Calculated properties

| Formula | Theory | Remark | Result |
|---|---|---|---|
| non-crystalline Ge14Se36Te50 | r2SCAN with HSE06's shift | a learned potential made the glass; this method failed a lab check: Tauc gap, between like materials | calculated E_Tauc 0.883 eV |
| amorphous Ca50La30Ti20 | DFT-r2SCAN | a learned potential made the glass | density ρ 3.263 g cm⁻³; mean coordination number (MCN) 12.1; bond length (mean) 3.689 Å; formation energy relative to the pure elements 0.189 eV atom⁻¹ |
| non-crystalline Ge30S45Si5Te20 | r2SCAN with HSE06's shift | a learned potential made the glass | index of refraction at 1550 nm 2.791 |
| non-crystalline As24Ge11.5S41.3Se23.2 | a learned potential | - | density ρ 3.253 g cm⁻³; atomic number density 33.83 atoms/nm³; average CN 2.476 |
| non-crystalline La0.61Ti0.39O1.695 | DFT-r2SCAN | a learned potential made the glass | static relative permittivity 25.3 |
| amorphous C65B35 at 2.521 g/cm³ | r2SCAN+rVV10 | a learned potential made the glass | modulus of elasticity 338 GPa; mean coordination number (MCN) 3.67; bond length (mean) 1.571 Å; formation energy relative to the pure elements 0.457 eV atom⁻¹; P 2.4 GPa |
| non-crystalline Si0.89Al0.11OxNy (N/(N+O) = 0.35) | r2SCAN with HSE06's shift | a learned potential made the glass | calculated E_Tauc 5.68 eV; index of refraction at 633 nm 1.687 |
| amorphous Si77B23 oxynitride with 48% N | DFT-r2SCAN | a learned potential made the glass | static relative permittivity 5.39 |
| non-crystalline Ga0.51Si0.3W0.19O1.935 | DFT-r2SCAN | a learned potential made the glass | static relative permittivity 7.56 |
| non-crystalline Ge17S39Sb44 | r2SCAN+rVV10 | a learned potential made the glass | density ρ 4.612 g cm⁻³; modulus of elasticity 27.9 GPa; mean coordination number (MCN) 2.82; bond length (mean) 2.573 Å; formation energy relative to the pure elements -0.0831 eV atom⁻¹ |
| non-crystalline Ga0.3Si0.3W0.2Zn0.2O1.85 | r2SCAN with HSE06's shift | a learned potential made the glass | calculated E_Tauc 4.58 eV; index of refraction at 633 nm 1.701 |
| amorphous B70Si30 oxide | r2SCAN+rVV10 | a learned potential made the glass | density ρ 1.956 g cm⁻³; modulus of elasticity 32.4 GPa; cation coordination number (mean) 3.30; bond length (mean) 1.458 Å; formation energy relative to the pure elements -2.66 eV atom⁻¹ |
| non-crystalline Ge8Se36Si14Te42 | r2SCAN with HSE06's shift | a learned potential made the glass | index of refraction at 1550 nm 2.980 |
| non-crystalline La0.51Ti0.35Nb0.14O1.815 | DFT-r2SCAN | a learned potential made the glass | static relative permittivity 24.2 |
| amorphous Hf78La12Ti10 oxide | r2SCAN with HSE06's shift | a learned potential made the glass | calculated E_Tauc 4.20 eV; index of refraction at 633 nm 2.124 |
| non-crystalline Al0.45Y0.3Si0.25O1.625 | r2SCAN with HSE06's shift | a learned potential made the glass | calculated E_Tauc 6.22 eV; index of refraction at 633 nm 1.723 |
| amorphous Zn72Ge28 oxide | r2SCAN+rVV10 | a learned potential made the glass | density ρ 5.120 g cm⁻³; modulus of elasticity 80.4 GPa; cation coordination number (mean) 4.26; bond length (mean) 1.929 Å; formation energy relative to the pure elements -1.64 eV atom⁻¹ |
| non-crystalline Zn0.5Ge0.19W0.16Hf0.15O1.66 | r2SCAN+rVV10 | a learned potential made the glass | density ρ 6.329 g cm⁻³; modulus of elasticity 82.9 GPa; cation coordination number (mean) 4.83; bond length (mean) 1.957 Å; formation energy relative to the pure elements -2.15 eV atom⁻¹ |
| a-B32Cu31W18Zr19 | DFT-r2SCAN | a learned potential made the glass | density ρ 9.532 g cm⁻³; mean coordination number (MCN) 11.1; bond length (mean) 2.589 Å; formation energy relative to the pure elements -0.0949 eV atom⁻¹ |
| non-crystalline Si0.55K0.3P0.15O1.625 | r2SCAN+rVV10 | a learned potential made the glass | density ρ 2.350 g cm⁻³; modulus of elasticity 38.4 GPa; cation coordination number (mean) 4.87; bond length (mean) 2.139 Å; formation energy relative to the pure elements -2.75 eV atom⁻¹ |
| a-B22Co29Fe38Ta11 | DFT-r2SCAN | a learned potential made the glass | density ρ 9.316 g cm⁻³; mean coordination number (MCN) 12.0; bond length (mean) 2.480 Å; formation energy relative to the pure elements -0.0156 eV atom⁻¹ |
| non-crystalline Si0.54B0.46OxNy (N/(N+O) = 0.38) | DFT-r2SCAN | a learned potential made the glass | static relative permittivity 4.73 |
| a-Ir31Pt10W59 | DFT-r2SCAN | a learned potential made the glass | density ρ 19.72 g cm⁻³; mean coordination number (MCN) 12.2; bond length (mean) 2.813 Å; formation energy relative to the pure elements 0.0884 eV atom⁻¹ |
| non-crystalline C0.67B0.28Si0.05 (2.778 g/cm3) | r2SCAN+rVV10 | a learned potential made the glass | modulus of elasticity 405 GPa; mean coordination number (MCN) 3.77; bond length (mean) 1.604 Å; formation energy relative to the pure elements 0.472 eV atom⁻¹; P 8.1 GPa |